DFT results

LDA on r²SCAN geometries run on ruthenium (Ru) in #225, CTB on (111), ε∥ = −2% (biaxial, in-plane, tension positive) (remark: not checked against measurements) finished: fault energy per unit area = -167 mJ/m²
PBEsol on r²SCAN geometries run on SiC in P63mc, single Shockley stacking fault (4,2) on (0001), 6H polytype, Zhdanov numbers counted towards the Si face, with 2×10²⁰ free holes per cm³ (remark: not checked against measurements) finished: fault energy per unit area = 2.9 mJ/m²
PBEsol on r²SCAN geometries run on (111) intrinsic stacking fault in a random fcc Cu0.75Au0.25 alloy, in the absence of segregation (remark: the same calculation in r2SCAN missed its lab check) finished: stacking fault energy (SFE) = 44.0 mJ/m²
LDA on r²SCAN geometries run on tungsten (W) in #229, CTB on (112), 2% biaxial tensile strain in the plane (remark: not checked against measurements) finished: fault energy per unit area = 775 mJ/m²
r2SCAN run on Cu in Fm-3m, coherent twin boundary on (111), under 2% compressive biaxial strain in the plane (remark: not checked against measurements) finished: fault energy per unit area = 21.2 mJ/m²
RPBE on r²SCAN geometries run on Al1 Ir1 in #221, (112) APB, 1/2[11-1] translation, with the structure then moved off ideal parallel to the fault plane (remark: the same calculation in r2SCAN missed its lab check) finished: fault energy per unit area = 920 mJ/m²
RPBE on r²SCAN geometries run on TiAl in P4/mmm, coherent twin boundary on (111) (remark: not checked against measurements) finished: fault energy per unit area = 75.3 mJ/m²
HSE06 on r²SCAN geometries run on GaN in P63mc, I1 stacking fault on (0001), under 2% compressive biaxial strain in the plane (remark: not checked against measurements) finished: fault energy per unit area = 29.4 mJ/m²
r2SCAN run on lead (Pb) in #225, twin lamella with a thickness of 3d (d = interplanar spacing) on (111), for the pair of bounding faces (remark: not checked against measurements) finished: fault energy per unit area = 46.6 mJ/m², unrelaxed fault energy = 52.8 mJ/m²
r2SCAN run on InAs in F-43m, antiphase boundary on (110), after sliding sideways from the ideal structure, under 3% compressive strain along the plane's normal, counting the work against that constant stress (remark: not checked against measurements) finished: fault energy per unit area = 453 mJ/m²
LDA on r²SCAN geometries run on cadmium selenide (CdSe) in #186, (11-20) IDB*, after shear displacement parallel to the boundary plane, starting from the ideal structure (remark: not checked against measurements) finished: fault energy per unit area = 129 mJ/m²
HSE06 on r²SCAN geometries run on cadmium telluride (CdTe) in #216, (110) APB, laterally shifted from the ideal geometry, p = 2×10²⁰ cm⁻³ (remark: not checked against measurements; the cell has little or no gap) finished: fault energy per unit area = 943 mJ/m²
PBEsol on r²SCAN geometries run on Sc in P63/mmc, coherent twin boundary on (10-11) (remark: not checked against measurements) finished: fault energy per unit area = 89.0 mJ/m²
PBEsol on r²SCAN geometries run on indium antimonide (InSb) in #216, CTB on (111), ortho-twin (remark: not checked against measurements) finished: fault energy per unit area = 17.0 mJ/m²
LDA on r²SCAN geometries run on aluminum arsenide (AlAs) in #216, twin lamella with a thickness of 3d (d = interplanar spacing) on (111), for the pair of bounding faces (remark: not checked against measurements) finished: fault energy per unit area = 15.3 mJ/m²
r2SCAN run on magnesium (Mg) in #194, (0001) I3 (T2) stacking fault (remark: not checked against measurements) finished: fault energy per unit area = 56.5 mJ/m², unrelaxed fault energy = 57.0 mJ/m²
LDA on r²SCAN geometries run on aluminum nitride (AlN) in #186, (0001) intrinsic stacking fault with ...ABABCACA... stacking, ε⊥ = −3% (tension positive), energies as enthalpies at the resulting constant normal stress (remark: not checked against measurements) finished: fault energy per unit area = 310 mJ/m²
PBEsol on r²SCAN geometries run on cadmium sulfide (CdS) in #186, (0001) intrinsic stacking fault with ...ABABCACA... stacking, 2% biaxial tensile strain in the plane (remark: not checked against measurements) finished: fault energy per unit area = 12.6 mJ/m²
LDA on r²SCAN geometries run on boron nitride (BN) in #186, (0001) I3 (T2) stacking fault (remark: not checked against measurements) finished: fault energy per unit area = -247 mJ/m²
r2SCAN run on beryllium telluride (BeTe) in #216, CTB on (111), ortho-twin (remark: not checked against measurements) finished: fault energy per unit area = 11.7 mJ/m², unrelaxed fault energy = 12.6 mJ/m²
LDA on r²SCAN geometries run on Zn in P63/mmc, coherent twin boundary on (10-12) (remark: not checked against measurements) finished: fault energy per unit area = 182 mJ/m²
LDA on r²SCAN geometries run on BeO in P63mc, I1 stacking fault on (0001), under 2% compressive biaxial strain in the plane (remark: not checked against measurements) finished: fault energy per unit area = 20.8 mJ/m²
r2SCAN run on the intrinsic stacking fault on (111) in a random zinc-blende ZnSe0.5Te0.5 alloy, without segregation (remark: this method missed its lab check) finished: stacking fault energy (SFE) = 20.3 mJ/m²
HSE06 on r²SCAN geometries run on intrinsic stacking fault on (111) in a random diamond-cubic Si0.833Sn0.167 alloy, in the absence of segregation (remark: the same calculation in r2SCAN missed its lab check) finished: stacking fault energy (SFE) = 41.8 mJ/m²
LDA on r²SCAN geometries run on silicon (Si) in #227, (111) intrinsic stacking fault, ε⊥ = −3% (tension positive), energies as enthalpies at the resulting constant normal stress (remark: not checked against measurements) finished: fault energy per unit area = 64.8 mJ/m²
LDA on r²SCAN geometries run on AlSb in F-43m, intrinsic stacking fault on (111), under 2% compressive biaxial strain in the plane (remark: not checked against measurements) finished: fault energy per unit area = 13.0 mJ/m²
RPBE on r²SCAN geometries run on iridium (Ir) in #225, extrinsic stacking fault (ESF) on (111) (remark: not checked against measurements) finished: fault energy per unit area = 336 mJ/m²
LDA on r²SCAN geometries run on osmium (Os) in #194, I1-type BSF on (0001) (remark: not checked against measurements) finished: fault energy per unit area = 417 mJ/m²
LDA on r²SCAN geometries run on gallium antimonide (GaSb) in #216, CTB on (111), rotation twin, stretched equally by 2% along both in-plane directions (remark: not checked against measurements) finished: fault energy per unit area = 28.8 mJ/m²
LDA on r²SCAN geometries run on tungsten disilicide (WSi2) in #139, (110) stacking fault, displacement 1/4[1-11], 3% out-of-plane tensile strain, constant-stress work term included (remark: the same calculation in r2SCAN missed its lab check) finished: fault energy per unit area = 524 mJ/m²
PBEsol on r²SCAN geometries run on Ni3Si in Pm-3m, coherent twin boundary on (111) (remark: not checked against measurements) finished: fault energy per unit area = 238 mJ/m²
LDA on r²SCAN geometries run on carbon (C) in #227, (111) intrinsic stacking fault, at an electron carrier density ne of 2×10^20 cm^-3 (remark: not checked against measurements) finished: fault energy per unit area = 278 mJ/m²